Simulation summary

SnThTe3 [P2_1/m]; r2SCAN+rVV10; mean electron effective mass: 1.00 m_e